Compound; Space group; Case; Functional; Calculated band gap [eV]
MnSiO3; R-3; +0.8% biaxial strain in the (0001) plane; HSE06 hybrid DFT; 5.21